| Formula | Space group | Case | Theory | Result |
|---|---|---|---|---|
| BaPt(PO4)2 | C2/m | at 300 K | r2SCAN meta-GGA | median phonon MFP for thermal transport 7.5 nm; median lifetime of heat-carrying phonons 3.2 ps |
| NZP-type SrZr₄P₆O₂₄ | - | at 300 kelvin | r2SCAN meta-GGA | median phonon MFP for thermal transport 2.6 nm; median lifetime of heat-carrying phonons 1.4 ps |
| KGaP4O12 | C2/m | at 300 K | r2SCAN meta-GGA | median phonon MFP for thermal transport 5.3 nm; median heat-carrier speed 2.4 km/s; median lifetime of heat-carrying phonons 2.3 ps |
| Mo₂MgO₇ | P2₁/c, monoclinic | at 300 kelvin | r2SCAN meta-GGA | median phonon MFP for thermal transport 5.1 nm; median lifetime of heat-carrying phonons 2.9 ps |
| moganite-type AlPO4 | P2/c | at 300 K | r2SCAN meta-GGA | median phonon MFP for thermal transport 29 nm; median heat-carrier speed 2.9 km/s; median lifetime of heat-carrying phonons 9.3 ps |
| KLiPO₃F·H₂O | P2₁/c, monoclinic | at 300 kelvin | r2SCAN meta-GGA | median phonon MFP for thermal transport 6.4 nm; median lifetime of heat-carrying phonons 2.6 ps |
| Cu₇LaO₁₂ | Im3̄, cubic | at 600 kelvin | r2SCAN meta-GGA | median phonon MFP for thermal transport 47 nm; median heat-carrier speed 3.6 km/s; median lifetime of heat-carrying phonons 9.2 ps |
| FeVMoO7 | P-1 | at 300 K | r2SCAN+U | median phonon MFP for thermal transport 3.2 nm; median lifetime of heat-carrying phonons 1.7 ps |
| LaMn3Ga4O12 | Im-3 | at 300 K | r2SCAN+U | median phonon MFP for thermal transport 110 nm; median heat-carrier speed 3.8 km/s; median lifetime of heat-carrying phonons 25 ps |
| silver jarosite (AgFe₃S₂O₁₄H₆) | - | at 300 kelvin | r2SCAN+U | median phonon MFP for thermal transport 2.4 nm; median heat-carrier speed 1.9 km/s; median lifetime of heat-carrying phonons 1.4 ps |
| CsK₂ScP₂O₈ | P3̄m1, trigonal | at 300 kelvin | r2SCAN meta-GGA | median phonon MFP for thermal transport 3.3 nm; median lifetime of heat-carrying phonons 1.4 ps |
| anhydrite II (CaSO₄) | - | at 600 kelvin | r2SCAN meta-GGA | median phonon MFP for thermal transport 6.1 nm; median lifetime of heat-carrying phonons 1.8 ps |
| CrVMoO7 | P-1 | at 300 K | r2SCAN+U | median phonon MFP for thermal transport 8.5 nm; median lifetime of heat-carrying phonons 3.9 ps |
| Mn₂FeC₆N₆ | P3̄1m, trigonal | at 300 kelvin | r2SCAN meta-GGA | median phonon MFP for thermal transport 28 nm; median heat-carrier speed 2.9 km/s |
| Dy₂O₃ | Ia3̄, cubic | at 300 kelvin | r2SCAN meta-GGA | median phonon MFP for thermal transport 150 nm; median heat-carrier speed 2.6 km/s; median lifetime of heat-carrying phonons 49 ps |
| strontianite (SrCO₃) | Pnma, orthorhombic | at 600 kelvin | r2SCAN meta-GGA | median phonon MFP for thermal transport 4.8 nm; median lifetime of heat-carrying phonons 1.7 ps |